First-principles data

According to QSGW, ruarsite (RuAsS) in #14 has a least direct gap by QSGW of 1.67 eV.
At the DFT-r2SCAN level, monoclinic Bi4RhGe5O18 in #6 shows a density of 6.33 g/cm³ and a cohesive energy of 4.50 eV/atom.
According to the study of a defect (r2SCAN+rVV10, along one configuration coordinate), the Cd_In defect in beta-InSe in #194 has a defect's Huang-Rhys factor of 14.7 and a room-temperature width of the acceptor's emission band of 0.29 eV.
According to TDDFT on the F centre (PBE0, in an embedded cluster), trigonal K2NaCl3 in #164 has a mean energy of the F centre's absorption band by TDDFT of 2.59 eV, a photon energy of the lowest part of the F centre's band by TDDFT of 2.46 eV and a splitting of the F centre's band by TDDFT of 0.19 eV.
Experimentally, VI2 (P-3m1) has a bulk modulus of 27.4 GPa. At the r2SCAN+rVV10 level, CdI2-type VI2 in #164 shows a bulk modulus of 21 GPa.
At the DFT-r2SCAN level, the triclinic MnIn17Mo3O36 (001) surface in #1 shows a surface energy of 0.74 J/m2.
At the DFT-r2SCAN level, hexagonal KAgTe in #194 shows a formation energy of -0.78 eV/atom.
At the DFT-r2SCAN level, the (14-50) surface of La3IrCd3 in R-3 shows a work function of 3.00 eV.
At the DFT-r2SCAN level, ScCoB4 in Pbam shows a bulk modulus of 235 GPa.
At the r2SCAN+rVV10 level, the B2 YCu (110) surface shows a work function of 3.35 eV.
At the DFT-r2SCAN level, tetragonal TiPt2Cu in #139 shows a shear modulus of 95 GPa and a Young's modulus of 249 GPa.
According to DFT-r2SCAN, orthorhombic CeCuSi2 in #63 has a density of 5.99 g/cm³, an energy above competing phases of 23 meV/atom, a cohesive energy of 4.92 eV/atom and a states at Fermi level of 0.40 per eV per atom.
At the DFT-r2SCAN level, triclinic Ag2Mo2O7 shows a density of 5.90 g/cm³, an energy above competing phases of -1 meV/atom and a cohesive energy of 4.93 eV/atom.
According to r2SCAN+rVV10, rhombohedral KSbTe2 in #166 has a bulk modulus of 31 GPa.
At the r2SCAN+rVV10 level, the (103) surface of MgZnSi2P4 in I-4 (remark: may be polar) shows a surface energy of 1.17 J/m2.
According to r2SCAN+rVV10, Co2PdNb4Te12 in C2/m has a volume of 26.1 Å³/atom.